{"formula": "Sb₄SSe₃Te₂", "sg": "R3m, #160", "xc": "HSE06+D3(BJ)", "calculated bandgap energy [eV]": 0.46}
{"formula": "CaFeMnGe₂", "sg": "I-4m2, #119", "xc": "PET-OMat-S (machine-learned potential)", "remark": "without LO-TO splitting", "highest-frequency Γ mode without LO–TO splitting [cm^-1]": 275}
{"formula": "ZnZrO3", "sg": "Pnma", "xc": "optB88-vdW", "electron effective mass [m_e]": 0.44}
{"formula": "Ta₂AsP", "sg": "Imm2, #44", "xc": "BEEF-vdW", "mean atomic volume [Å^3/atom]": 16.8}
{"formula": "TaNbW₂", "sg": "Fm-3m, #225", "xc": "GGA-PBEsol", "ΔE_f [eV/atom]": -0.07}
{"formula": "Mg₂Cd₃S₄Se", "sg": "R3m, #160", "xc": "HSE", "calculated bandgap energy [eV]": 2.12}
{"formula": "CdIn₂GeO₆", "sg": "R3, #146", "xc": "MACE-MPA-0 (machine-learned potential)", "elastic constant C44 [GPa]": 46.81, "Poisson's ratio from the Hill-averaged bulk and shear moduli": 0.329, "aggregate compressional wave velocity V_P [km/s]": 5.672, "transverse elastic wave velocity in the polycrystal [km/s]": 2.864, "elastic Debye temperature θ_D [K]": 412.2}
{"formula": "AlB2-type YSi₂", "case": "-0.8% [0001] uniaxial strain", "xc": "GGA-PBEsol", "wavenumber of the lowest-lying optical phonon at the Brillouin zone centre (negative if imaginary) [cm^-1]": 146.3}
{"formula": "Pd₆AgAu₃In₂", "sg": "Cm, #8", "xc": "PET-MAD-S 1.6 (machine-learned potential)", "bulk modulus B_0 [GPa]": 127}
{"formula": "Sn₂GeS₂Se₄", "sg": "P3m1, #156", "xc": "HSE06+D3(BJ)", "calculated min. direct gap [eV]": 1.126, "hole effective mass (harmonic mean over directions) [m_e]": 0.577}
{"formula": "LaY₂Cd", "sg": "Pmm2, #25", "xc": "GGA-PBEsol", "ΔE_f [eV/atom]": -0.10}
{"formula": "Ni₂AuSn₂", "sg": "P3m1, #156", "case": "at 3 GPa", "xc": "WC", "near-Fermi-level density of states (DOS, window half-width ≈ 0.2 eV) [states/eV per atom]": 0.400}